{"formula": "Cu₈SeO₃", "sg": "F4̄3m", "xc": "r²SCAN0", "remark": "doubtful: the cell and its end members may not have kept one structure", "formation energy referenced to the Pn3̄m phases of Cu₂O and Cu₂Se [meV/atom]": 104.5}